Simulation summary

HSE06+D3 predicts that a sheet of Lu2CAt2 (space group P-3m1, #164) (1 monolayer) has an IP of 4.7 eV.
r2SCAN gives the (100) surface plane of MgZn2SSe2 (space group I-4m2, #119) (9.9-Å-thick slab) an IP of 6.2 eV.